Simulation summary

We ran ωB97M-V//ωB97X-D3(BJ) on the gas-phase dissociation InPhCl2⁻ → InPhCl + Cl⁻ (remark: not checked against measurements) and found that its dissociation energy at 0 K is 2.14 eV.
We ran ωB97M-V//ωB97X-D3(BJ) on the gas-phase dissociation WO(NMe2)2⁻ → WO(NMe2) + NMe2⁻ (remark: not checked against measurements) and found that its dissociation energy at 0 K is 4.05 eV.
We ran ωB97M-V//ωB97X-D3(BJ) on the gas-phase dissociation GaMe3(OH2)⁻ (in loosely held pieces) → GaMe2(OH2)⁻ (as loosely held pieces) + CH3 (remark: not checked against measurements; the ion is at best metastable; a dipole-bound anion wouldn't show in this basis) and found that its dissociation energy at 0 K is 1.96 eV.
When the gas-phase dissociation HfCl2(NEtMe)⁻ → HfCl(NEtMe) + Cl⁻ is calculated with ωB97M-V//ωB97X-D3(BJ) (remark: not checked against measurements; the spin-orbit correction may lower a closed shell slightly too much), the dissociation energy at 0 K is 2.39 eV.
When the Co(NH2)⁻ + Cl dissociation channel of isolated CoCl(NH2)⁻ is calculated with ωB97M-V//ωB97X-D3(BJ) (remark: not checked against measurements), the dissociation energy at 0 K is 5.33 eV.
We ran ωB97M-V//ωB97X-D3(BJ) on the gas-phase dissociation AsH(SiH3)⁺ (rearranged) → As(SiH3)⁺ (rearranged) + H (remark: not checked against measurements) and found that its dissociation energy at 0 K is 3.10 eV.
When formation of the Br⁺ fragment ion from gaseous MoBr(CO)4⁺ by neutral loss of Mo(CO)4 is calculated with ωB97M-V//ωB97X-D3(BJ) (remark: not checked against measurements; a ground state's spin is unsure), the dissociation energy at 0 K is 6.44 eV.
When the gas-phase dissociation HfCp(OH)2⁻ → Hf(OH)2 + Cp⁻ is calculated with ωB97M-V//ωB97X-D3(BJ) (remark: not checked against measurements), the dissociation energy at 0 K is 2.42 eV.